TaSnS<sub>4</sub> [P-6m2, no. 187]; PBE+D3(BJ); DOS near E<sub>F</sub> (about ±0.2 eV): 0.470 states/eV per atom
Ti5SiN8 [I-4], -1% uniaxial strain along [100]; PBE; effective mass of electrons: 1.28 m₀